Task: estimate the r2SCAN result for Ti₂GeH (#140).
Answer: modulus of the germanium nuclear quadrupole coupling e²Qq/h 61.3 MHz, highest-frequency Ge NQR line 10.2 MHz, electric field gradient Vzz at H 0.30 ×10²¹ V/m², EFG asymmetry parameter η at the H site 0.00, modulus of the hydrogen nuclear quadrupole coupling e²Qq/h 0.021 MHz and highest-frequency H NQR line 0.015 MHz

Task: estimate the HSE06 result for C₁₄H₁₈O₆ (#2).
Answer: theoretical Eg^dir 4.27 eV and theoretical band-gap energy (incl. SOC) 4.25 eV

Q: What does r²SCAN shifted to the HSE06 gap give for KBi(SO₄)Cl₂ (#19)?
A: The real part of the refractive index for E ∥ a at 589 nm is 1.78, the index of refraction along b at a wavelength of 589 nm is 1.83 and the refractive index along the c axis at 589 nm is 1.85.

Task: estimate the r2SCAN result for CaPdIrO₆ (#163).
Answer: average Ca Bader charge 1.67 e, average Pd Bader charge 1.54 e, average Ir Bader charge 2.27 e and average O Bader charge -0.91 e

Q: What does r²SCAN+rVV10 give for CsTlHgCl₄ (#11)?
A: The electron m* (∥ b) is 1.1 mₑ, the effective mass mn* for electrons 6° away from the c axis is 1.7 mₑ and the effective mass of electrons at an angle of 6° to the normal of the (100) plane is 7.0 mₑ.

Q: What does r²SCAN+rVV10 give for ZrSiTe (#129)?
A: The electric field gradient Vzz at Zr is 2.23 ×10²¹ V/m², the EFG asymmetry parameter η at the Zr site is 0.00, the modulus of the zirconium nuclear quadrupole coupling e²Qq/h is 9.51 MHz, the highest-frequency Zr NQR line is 2.85 MHz, the electric field gradient Vzz at Si is -6.08 ×10²¹ V/m² and the EFG asymmetry parameter η at the Si site is 0.00.

Q: What does r²SCAN+rVV10 give for La₄As₃F (#65)?
A: The shear elastic modulus is 36.3 GPa, the Young's modulus is 91.9 GPa, the lateral contraction ratio ν is 0.26, the density is 6.14 g/cm³, the B is 64.7 GPa and the universal anisotropy index (5G_V/GR + KV/KR − 6) is 0.69.

Q: What does r²SCAN+rVV10 give for NiVSe₂ (#14)?
A: The electric field gradient Vzz at Ni is 2.85 ×10²¹ V/m², the EFG asymmetry parameter η at the Ni site is 0.67, the modulus of the nickel nuclear quadrupole coupling e²Qq/h is 11.2 MHz, the highest-frequency Ni NQR line is 5.99 MHz, the electric field gradient Vzz at V is -3.30 ×10²¹ V/m² and the EFG asymmetry parameter η at the V site is 0.87.

Task: estimate the HSE06 result for CdSe (#136).
Answer: theoretical Eg^dir 1.69 eV, theoretical band-gap energy (incl. SOC) 1.55 eV and theoretical minimum direct band gap with spin-orbit coupling 1.55 eV
In the lab, CdSe (P63mc) shows a band gap of 1.7 eV (300 K). In the lab, CdSe (hexagonal, P63mc) shows a band gap of 1.7 eV.

Q: What does r2SCAN give for YPt₂GaGe (#129)?
A: The number of electrons in occupied 4p states per Ga atom is 2.3, the Ga 4p-band center vs. EF (occupied states) is -3.56 eV, the number of electrons in occupied 4s states per Ge atom is 1.4, the Ge 4s-band center vs. EF (occupied states) is -9.77 eV, the number of electrons in occupied 4p states per Ge atom is 2.9 and the Ge 4p-band center vs. EF (occupied states) is -4.27 eV.

Q: What does r²SCAN shifted to the HSE06 gap give for Ba₂CeTa₂N₆ (#139)?
A: The theoretical excess of the optical onset over the energy gap is 0.29 eV, the direct absorption onset at α = 10 μm⁻¹ is 2.12 eV, the direct optical absorption coefficient α at λ = 589 nm is 10 per μm and the η_max of an ideal 0.5 μm thick solar cell (direct transitions only) is 19.9 %.

Task: estimate the r2SCAN result for TiMnFeSb (#216).
Answer: C_abs/V of a small sphere in water (400–700 nm) 14 μm²/μm³ and C_abs/V of a small sphere in water (700–1350 nm) 4.0 μm²/μm³

Q: What does r²SCAN+U give for La₄Co₃MnO₁₂ (#2)?
A: The volume is 12 Å3/atom.

Q: What does r2SCAN give for Ca₂ScPt₇As₃ (#119)?
A: The volume is 18 Å3/atom.

Q: What does r2SCAN give for CaTiO₃ (#74)?
A: The shear elastic modulus is 105 GPa, the Young's modulus is 266 GPa, the lateral contraction ratio ν is 0.27, the density is 4.03 g/cm³, the B is 191 GPa and the universal anisotropy index (5G_V/GR + KV/KR − 6) is 0.16.
In the lab, CaTiO3 (GdFeO3-type perovskite, Pnma) shows a bulk modulus of 171 GPa (isothermal, from high-pressure compression). In the lab, CaTiO3 (perovskite, Pnma) shows a shear modulus of 104 GPa, a Poisson's ratio of 0.25 and a density of 4 g/cm³ (specific gravity).

Task: estimate the r²SCAN+rVV10 result for AgHg2NpO6 (P-1).
Answer: conduction-band density-of-states effective mass 45 mₑ, effective density of states for electrons at T = 300 K 7.6e+21 cm^-3, splitting between the lowest and second-lowest conduction bands 0.45 eV, hole mass 2.8 mₑ, mdh* 2.8 mₑ and Nv at 300 K 1.2e+20 cm^-3